Computed values

| compound | space group | functional | result |
|---|---|---|---|
| Ti2WCu | Fm-3m | DFT-r2SCAN | dNN(Ti–Cu) 2.69 Å; dNN(Ti–W) 2.69 Å |
| CrMn₂InN | P4/mmm | DFT-r2SCAN | dNN(Cr–N) 2.02 Å; dNN(Mn–N) 2.04 Å; dNN(Mn–In) 2.87 Å |
| LiSr2PtO6 | P21/c | DFT-r2SCAN | dNN(Pt–O) 1.91 Å; dNN(Li–O) 2.05 Å; dNN(Sr–O) 2.55 Å |
| LaWO4F | C2/m | DFT-r2SCAN | dNN(W–O) 1.76 Å; dNN(La–F) 2.34 Å |
| Mg₅GaSn₄ | P4/mmm | DFT-r2SCAN | dNN(Mg–Ga) 2.92 Å; dNN(Mg–Sn) 3.17 Å |
| Sr3Ag2Zn2P4 | P-3m1 | DFT-r2SCAN | dNN(Zn–P) 2.46 Å; dNN(Ag–P) 2.48 Å; dNN(Sr–P) 3.11 Å |
| La₃Ag | P4/mmm | DFT-r2SCAN | dNN(La–Ag) 3.29 Å; La–La nearest-neighbor distance 3.71 Å |
| SrAg₂Zn₅ | Immm | DFT-r2SCAN | dNN(Ag–Zn) 2.56 Å; dNN(Sr–Ag) 3.32 Å |
| Nb3Mo5 | Imm2 | DFT-r2SCAN | Mo–Mo nearest-neighbor distance 2.72 Å; dNN(Nb–Mo) 2.72 Å |
| LaCo₆Zn₆ | Immm | DFT-r2SCAN | Co–Co nearest-neighbor distance 2.44 Å; dNN(Co–Zn) 2.50 Å; Zn–Zn nearest-neighbor distance 2.51 Å; dNN(La–Zn) 2.97 Å |
| ZrNiGa5 | P4/mmm | DFT-r2SCAN | dNN(Ni–Ga) 2.44 Å; Ga–Ga nearest-neighbor distance 2.59 Å; dNN(Zr–Ga) 2.87 Å |
| YFeSi₃ | Cmmm | DFT-r2SCAN | dNN(Fe–Si) 2.25 Å; dNN(Y–Si) 2.99 Å |
| Tl₅SbSe₄Cl₂ | Amm2 | r2SCAN+rVV10 | dNN(Sb–Se) 2.48 Å; dNN(Tl–Cl) 3.17 Å |
| CsCeSn₂Cl₈ | P1̄ | r2SCAN+U | dNN(Sn–Cl) 2.49 Å; dNN(Ce–Cl) 2.73 Å; dNN(Cs–Cl) 3.40 Å |
| Ra₂BiNbO₆ | R3̄ | DFT-r2SCAN | dNN(Nb–O) 2.00 Å; dNN(Bi–O) 2.35 Å; dNN(Ra–O) 2.95 Å |
| TmRuB2 | Pnma | DFT-r2SCAN | B–B nearest-neighbor distance 1.75 Å; dNN(Ru–B) 2.23 Å; dNN(Tm–B) 2.58 Å |
| Cs₂MnAlS₄ | Fddd | r2SCAN+rVV10 | dNN(Al–S) 2.25 Å; dNN(Mn–S) 2.29 Å; dNN(Cs–S) 3.61 Å |
| ordered Ta₁.₅Nb₀.₅Co | Fmm2 | DFT-r2SCAN | Co–Co nearest-neighbor distance 2.49 Å; dNN(Ta–Co) 2.59 Å; dNN(Nb–Co) 2.61 Å |
| Tl₂U₂SnTe₆ | C2/m | r2SCAN+rVV10 | dNN(U–Te) 3.06 Å; dNN(Sn–Te) 3.17 Å; dNN(Tl–Te) 3.40 Å |
| Ca₃Pt₄Al₇ | C2/m | DFT-r2SCAN | dNN(Pt–Al) 2.51 Å; dNN(Ca–Pt) 2.95 Å |
| ScMn₃Pt₁₂ | P4/mmm | DFT-r2SCAN | dNN(Mn–Pt) 2.76 Å; Pt–Pt nearest-neighbor distance 2.76 Å; dNN(Sc–Pt) 2.78 Å |
| RbDyMgTe₃ | Cmcm | r2SCAN+rVV10 | dNN(Mg–Te) 2.74 Å; dNN(Dy–Te) 3.10 Å; dNN(Rb–Te) 3.65 Å |
| BaSrPd | F4̄3m | DFT-r2SCAN | dNN(Ba–Pd) 3.31 Å; dNN(Sr–Pd) 3.31 Å |
| Cs₃ScF₆ | P2₁/c | DFT-r2SCAN | dNN(Sc–F) 2.02 Å; dNN(Cs–F) 2.86 Å |